compound, space group, system, functional, result, observed
orthorhombic HfNbO8TaZr, "Cmm2, #35", +3% uniaxial strain along [100], PET-OMat-S (machine-learned potential), atomic volume 13 Å³ per atom, -
tetragonal FePd, "P4/mmm, #123", on the lattice of NiFe, GGA-PBEsol, elastic stiffness constant C12 186.9 GPa; elastic stiffness constant C13 394.8 GPa; elastic stiffness constant C33 633.8 GPa; elastic stiffness constant C44 243.5 GPa; maximum local spin moment 2.546 μ_B; Poisson's ratio (Voigt–Reuss–Hill average) 0.335, "unstrained FePd (disordered fcc, Fm-3m): ordered moment 2.85 μB (for Fe, atomically disordered, neutron diffraction)"
rhombohedral AlInN2, "R-3m, #166", -, GGA-PBE, ρ 6.579 g/cm^3; average nearest-neighbor distance 2.158 angstrom; lattice parameter a 3.103 angstrom; unit-cell parameter c 15.42 angstrom; average of the 6 shortest interatomic distances from the Al site 2.106 angstrom, -
monoclinic LuO7ScSi2, "C2, #5", -, GGA-PBEsol, atomic volume 12 Å³ per atom, -
Hg2SSe, P3m1, -, GGA-PBEsol, formation energy -0.2 eV/atom, -
trigonal CdMg2O4Zn, "P3m1, #156", -, LDA, wavenumber of the lowest-lying optical phonon at the Brillouin zone centre (negative if imaginary) 55.18 cm-1, -
trigonal AlInSb2, "P3m1, #156", on the lattice of GaAlSb2, PET-OMat-S (machine-learned potential), wavenumber of the lowest-lying optical phonon at the Brillouin zone centre (negative if imaginary) 18.89 cm-1, -
CuZr, Pm-3m, -0.5% uniaxial strain along [110], LDA, D(E) averaged from about 0.2 eV below to about 0.2 eV above EF 1.276 states/eV per atom; mean Fermi velocity ⟨vF⟩ 3.238 10⁵ m/s; strain energy 0.073 meV atom⁻¹; uniaxial normal stress (compression negative) -0.400 GPa, -